Within r2SCAN, the (116) surface of Pt3CuZn4 [I4/mmm] is found to have a surface energy σ of 1.4 J/m². NaSbSe2 [R-3m] was studied in HSE06, where its calculated minimum vertical gap between the valence and conduction bands equals 1.41 eV and its calculated electronic band gap Eg with SOC included equals 1.08 eV. Measurements on NaSbSe2 (Fm-3m) find a band gap of 1.3 eV (298 K, approximate). The (010) surface of Ag2CdSiTeSe3 [Cm] was studied in r2SCAN+rVV10 (remark: on (010), S next to Ag and Cd, H to Se), where its H2S dissociation barrier relative to the adsorbed molecule at the DFT level used equals 0.25 eV, its H2S dissociation TS energy (functional used in this trial) equals -0.62 eV and its energy of side-by-side H2S dissociation products with the DFT functional chosen for the trial equals -1.09 eV. Within r2SCAN, Sc6As5Te [C2/m] is found to have a heat of formation of -1.6 eV atom⁻¹. Within r2SCAN, Fe8Ir [I4/mmm] is found to have an elongation of the crystal's equilibrium form of 1, a flatness of the equilibrium crystal habit of 1, an average surface energy γ_avg of the Wulff particle of 2.58 J/m², a formation energy of a 5 nm nanoparticle of 0.163 eV atom⁻¹ and a particle sphericity from the Wulff construction of 0.97. Within r2SCAN, the (105) surface of Y2BiO2 [I4/mmm] is found to have a surface energy σ of 1.0 J/m². Within r2SCAN, the (110) facet of In5As3Se3 [Pmm2] is found to have a *CO adsorption energy ΔE from r2SCAN of -0.33 eV, a *H2O adsorption energy ΔE from r2SCAN of -0.97 eV and a r2SCAN adsorption energy difference (CO minus H2O) of 0.64 eV. The (120) facet of AgCd2InS4 (silver cadmium indium sulfide) [Pmn2_1] was studied in r2SCAN+rVV10, where its surface energy σ equals 0.5 J/m². Within r2SCAN, ZnWO4 (zinc tungstate) [P2/c] is found to have a mean sound velocity (Debye average) of 2.97 km s⁻¹, a maximum speed of sound in any direction of 6.25 km s⁻¹, a lowest elastic wave velocity along any direction of 1.85 km s⁻¹, a polycrystalline acoustic impedance of 43.3 MRayl and a κ_min (Cahill, 300 K) of 1.06 W/m·K. Within the study of a defect (r2SCAN+rVV10, against HSE06's band edges), P on S's site in Ag2CdSnSe2S2 [C2] is found to have an energy of formation of the defect with the Fermi energy at the gap centre, in the growth limit that favours it of 1.64 eV. Sc4HfN4 (scandium hafnium nitride) [R-3m] was studied in LDA, where its shear elastic modulus equals 103 GPa and its modulus of elasticity in tension equals 259 GPa. Within r2SCAN+rVV10, the (111) surface of Hf2SnSb3 [P-4m2] is found to have an electron work function of 4.4 eV.